Computed values

## CdZnSe2 (P3m1), N on Se's site, site 1b at 1/3 2/3 0.85, in the growth that favours it most
r²SCAN+rVV10 with HSE06 band edges results
remark: further charges may be stable
formation energy for EF in the middle of the band gap: 2.25 eV